Compound	Space group	Functional	Position of the main maximum of −Im(1/ε) in TD-DFT [eV]
MgPt5As	P4/mmm, no. 123	time-dependent r2SCAN	27.1